With PET-OMat-S (machine-learned potential), we obtain for a neutral vacancy on the Cu sublattice (V_{Cu}) in Cu1 Mg1 Zr4 [No. 123] (24-atom cell, from the pure elements) a formation energy of 1.13 eV. Calculations on a (10-10) thin film of Ga3 Rh1 Y2 (about 14 Å thick (on the ordered crystal's own axes), with In for the outermost Ga) with r²SCAN yield a density of states within about 0.2 eV of the Fermi energy of 0.403 states/eV per atom. Calculations on Cl1 Ta1 Te4 [No. 15] with PET-OMAD-S+D3(BJ) (machine-learned potential) yield an incompressibility of 39 GPa. With HSE06, we obtain for the (010) surface of Hf3Rh2CuGaAl2 [Amm2] (18.5 Å film) an E_vac − EF of 4.08 eV.